Calculated properties

With r²SCAN, we obtain for AlTiO3 (R-3, No. 148) an energy of formation of -3.19 eV/atom.
With r²SCAN, we obtain for ZrMnSn (P4/nmm, No. 129) a density of 7.17 g/cm³, an energy above competing phases of 29 meV/atom, a cohesive energy of 4.46 eV/atom and a states at Fermi level of 0.49 per eV per atom.
Calculations on SrRe2Ge2 (I4/mmm, No. 139) with r²SCAN yield an energy of formation of -0.08 eV/atom.
With r2SCAN+rVV10, we obtain for Na4Ba3Bi4 (Immm) a net moment of 0.00 μB/atom.
Calculations on Ca7Hg3N2 (Cmmm, No. 65) with r²SCAN yield an energy of formation of -0.74 eV/atom.
With r2SCAN+rVV10, we obtain for CsSrI2Cl (Pnma, No. 62) a net moment of 0.00 μB/atom.
Calculations on IrZnGa2 (P42/mnm, No. 136) with GGA-PBE yield an energy of formation of -0.38 eV/atom.
With r²SCAN, we obtain for Rb2NbCl6 (I4/mmm, No. 139) a density of 3.05 g/cm³, an energy above competing phases of -50 meV/atom and a cohesive energy of 3.69 eV/atom.